First-principles data

Q: What does r2SCAN molecular dynamics give for one impact of a neutral 5 eV F atom on bare Si(100), with buckled dimers (p(2×2)) (incident along the normal, on a line that passes 1.79 Å from Si at the top and 0.84 Å from Si 1.4 Å below the top, slab at 0 K, depths below the host's highest atom, negative above it) (remark: the total energy wasn't well conserved; one trajectory, not a mean)?
A: The ΔE_pot at 39.1 fs is -1.61 eV, the ΔE_pot at 48.7 fs is -1.44 eV, the ΔE_pot at 71.9 fs is 0.48 eV, the ΔE_pot at 105.4 fs is 2.61 eV, the ΔE_pot at 171.1 fs is 2.14 eV and the ΔE_pot at 243.1 fs is 1.92 eV.